| Crystal | System | Functional | Remark | Result |
|---|---|---|---|---|
| clean (111) surface of copper | surface Cu atom (bonded to 9 Cu, and to N of the adsorbate; 0.2 Å above the adsorbate-free surface's top heavy atom; one of 4 alike) beside the adsorbed product of the step Ti(NMe2)3* → Ti(NMe2)2* + NMe2* (earlier: Ti(NMe2)4 dissociates at its bond to NMe2), areal coverage of 1.14 per square nanometer | r2SCAN ΔSCF on r2SCAN+rVV10 geometries | its lab check passed, but had no case like this; the product may have lower forms | Cu 2p3/2 binding energy (referenced to the Fermi level, calibrated to one measured line) 932.45 eV; Cu 2p3/2 core-level shift with respect to the substrate line -0.36 eV; Cu 2p3/2 BE shift from the substrate line (initial-state part only) -0.24 eV; relaxation contribution to the Cu 2p3/2 chemical shift with respect to the substrate peak -0.12 eV |
| bare, unpassivated (111) Cu2O | surface Cu atom (bonded to O, and to Cl of the adsorbate; 0.7 Å below the adsorbate-free surface's top heavy atom; Cu-O 1.85 Å, Cu-adsorbate Cl 2.10 Å) beside reacted SiCl4 (split into Cl3Si (on Cu and O) and Cl (on Cu)), areal coverage of 0.81 per square nanometer | r2SCAN ΔSCF on r2SCAN+rVV10 geometries | its lab check passed, but had no case like this; another termination may be more stable; the surface is metastable, as it has a lower form; includes a rearrangement of the slab; its calibration, in a metal, may not carry over; other products may be lower; less sure for a transition metal in a compound | Cu 2p3/2 core ionization energy (relative to the vacuum level of the surface with no adsorbate, calibrated using one experimental peak) 937.70 eV |